Computed values

Calculations on MgPtNiIn (space group F-43m) (at 2 GPa) with DFT (r2SCAN) yield an average volume per atom of 15.4 Å3/atom.
With PET-OMAD-S (machine-learned potential), we obtain for PbCdSnS₃ (space group P3m1) an elastic tensor component C44 of 33.47 GPa, a ν (Hill average) of 0.319, a polycrystalline P-wave velocity of 3.872 km/s, a transverse sound velocity v_t of the polycrystalline aggregate of 1.996 km/s and a Debye characteristic temperature from elastic data of 234.4 K.
Calculations on an isolated sheet of GeBiSbS₄ with DFT (r2SCAN) yield an avg. NN distance r_NN of 2.667 Å, a thickness between the outermost atoms of 9.690 Å, a unit-cell parameter a of 3.920 Å, a unit-cell edge length b of 6.808 Å and a mean first-shell distance ⟨R⟩ for the S site of 2.787 Å.
Calculations on Cs₂NaVClF₅ (space group I4mm) (opposite spins on successive (001) layers) with hybrid DFT (HSE06) yield a calculated E_gap of 3.65 eV.